Calculated properties

1. monoclinic PtPdSe₄ (space group #10), neutral palladium-on-selenium antisite (PdSe) (next to 2 Pd and 1 Pt), cell size N_atoms = 24: r2SCAN electronic density of states near the Fermi level (within about 0.4 eV) 0.315 states/eV per atom